First-principles data

1. LuSc<sub>2</sub>Ge<sub>3</sub>(103) slab (Cmcm, orthorhombic): r²SCAN vacuum work function 4.03 eV